| formula | space group | functional | computed band gap in mBJ [eV] |
|---|---|---|---|
| RhGeSi2As3 | #1 | mBJ | 0.82 |